Calculated properties

## GaSbO4 in P-42_1m
DD-r2SCANH with spin-orbit coupling results
excess of the least direct gap over the band gap by DD-r2SCANH: 0.00 eV

## BaMg2(SO4)3 in R-3c
DD-r2SCANH with spin-orbit coupling results
excess of the least direct gap over the band gap by DD-r2SCANH: 0.00 eV

## ZnGa2ZrN4 in R3m
DD-r2SCANH with spin-orbit coupling results
excess of the least direct gap over the band gap by DD-r2SCANH: 0.21 eV

## Sr3(BO3)2 in R-3c
DD-r2SCANH with spin-orbit coupling results
excess of the least direct gap over the band gap by DD-r2SCANH: 0.03 eV